Q: What does r2SCAN+SOC give for a BaPtSi3(100) slab in I4mm (d_slab = 11.0 Å)?
A: The vacuum work function is 3.56 eV.

Task: estimate the DFT (PBEsol) result for an Ag2AuIn(11-20) slab in P3m1 (d_slab = 7.5 Å).
Answer: vacuum work function 4.33 eV